- CH4 adsorbate on the NiSi(111) slab with mixed Ni–Si termination and a pre-existing adlayer of 5.2 CH3 units per nm², in-plane cell area 1.16 nm²: rev-vdW-DF2 Bader charge on the adsorbate (net) -0.01 e, adsorption-induced work function change -0.02 eV, wavenumber of the stiffest harmonic adsorbate mode 3052 cm^-1
- Ru(CO)5 adsorbed on Ru(0001) precovered with 7.5 CO per nm², 1.59 nm² cell: rev-vdW-DF2 (remark: a ligand is bound by another atom than usual; an adsorbed state may be short-lived) Bader charge on the adsorbate (net) -1.28 e, adsorption-induced work function change -0.05 eV, wavenumber of the stiffest harmonic adsorbate mode 2041 cm^-1
- MoBr4_ad on the Si termination of tetragonal MoSi2(112) already bearing Br adatoms at an areal density of 6.5 nm⁻², in-plane cell area 1.24 nm²: rev-vdW-DF2 (remark: the surface itself rearranges; the layer has a lower arrangement that the search missed) Bader charge on the adsorbate (net) 0.05 e, adsorption-induced work function change -0.16 eV, wavenumber of the stiffest harmonic adsorbate mode 312 cm^-1
- TaCl5 adsorbed on Si-terminated TaSi2(10-12) precovered with 6.5 CH3 per nm², 1.53 nm² cell: rev-vdW-DF2 (remark: the surface itself rearranges) Bader charge on the adsorbate (net) -0.32 e, adsorption-induced work function change 0.66 eV, wavenumber of the stiffest harmonic adsorbate mode 401 cm^-1
- Ru(EtCp)2 adsorbed on θ-TaN(0001), with a full layer of NH in the places of the next N, coverage 1.12 per nm², intact: r²SCAN+rVV10 (remark: an idealized termination) Bader charge on the adsorbate (net, positive for electron loss) -0.01 e, work function change upon adsorption 0.02 eV
- CoCp(CO)2 adsorbed on Si(110), with one H on each top Si atom, adsorbed as the whole molecule, 0.80 per square nanometre: r²SCAN+rVV10 Bader charge on the adsorbate (net, positive for electron loss) -0.01 e, adsorption-induced change in vacuum level, ΔE_vac -0.35 eV
- Ta(NtBu)(NEt2)3 adsorbed on bare bixbyite In2O3(111), coverage 0.56 per nm², intact: r²SCAN+rVV10 Bader charge on the adsorbate (net, positive for electron loss) 0.20 e, adsorption-induced change in vacuum level, ΔE_vac -0.91 eV
- N(CH3)2 adsorbed on the Si-terminated Mo3Si(110) surface pre-covered by 8.9 C nm⁻², in-plane cell area 1.35 nm²: rev-vdW-DF2 (remark: the surface itself rearranges; may include a further rebuilding of the surface) Bader charge on the adsorbate (net) -0.70 e, adsorption-induced work function change -0.37 eV, wavenumber of the stiffest harmonic adsorbate mode 3030 cm^-1
- atomic N adsorbed on hydroxylated tetragonal SrTiO3(001), SrO-ended, with 3.3 OH that bridge two Sr and 3.3 lattice OH per nm², coverage 0.83 per nm²: r²SCAN+rVV10 (remark: the real surface's reconstruction is left out; the surface is metastable, as it has a lower form; a bond of the surface opens) Bader charge on the adsorbate (net, positive for electron loss) -0.61 e, adsorption-induced change in vacuum level, ΔE_vac 0.24 eV, absolute Hirshfeld spin moment of the adsorbate 0.47 Bohr magnetons
- Co(CO)4 adsorbed on Al/Co-terminated CoAl(110) precovered with 4.4 CO per nm², 0.91 nm² cell: rev-vdW-DF2 (remark: an adsorbed state may be short-lived; it may split as it lands) Bader charge on the adsorbate (net) -1.30 e, adsorption-induced work function change 0.29 eV, wavenumber of the stiffest harmonic adsorbate mode 2041 cm^-1
- CHCHN adsorbed on the Al-terminated NiAl(100) surface: rev-vdW-DF2 Bader charge on the adsorbate (net) -2.37 e, ΔΦ_ads at an area of 1.0 nm² per adsorbate -0.12 eV, wavenumber of the stiffest harmonic adsorbate mode 2993 cm^-1
- CH3 on CoSi(100) (Co/Si termination) precovered by 1,4-diisopropyl-1,4-diazabutadiene at 0.6 per nm², 1.56 nm² cell, iPr-dad: 1,4-diisopropyl-1,4-diazabutadiene: rev-vdW-DF2 Bader charge on the adsorbate (net) -0.66 e, adsorption-induced work function change -0.09 eV, wavenumber of the stiffest harmonic adsorbate mode 3026 cm^-1